First-principles data

crystal & symmetry & functional & calculated E$_{gap}$ [eV] \\
\hline
NaMgSc(CN2)F4 & Pnma & HSE06 & 5.3 \\